* Sr2Cl2BrI(11-20) slab in R3m, 9.6 Å thin film: revPBE+D3 E_surf 0.4 J/m²
* stishovite (SiO2) in P42/mnm, (001) surface, 6.7 Å film: GGA-PBE (remark: doubtful: it includes the strain energy of another functional's geometry) E_surf 2.6 J/m² [lab value: SiO2 (amorphous): mean surface energy = 0.26 J/m² (296 K, total surface energy (enthalpy), heat of solution)]
* WFeCo2P2 in Pmn21, (100) surface, 5.4 Å film: GGA-PBEsol avg. NN distance rNN 2.219 Å, slab thickness between the outermost nuclei 4.120 Å, shortest interatomic distance 2.128 Å
* fluorite-type cobalt disilicide, point defect As_Si, site fraction 1/16: GGA-PBE density of states within about 0.4 eV of the Fermi energy 0.344 states/eV per atom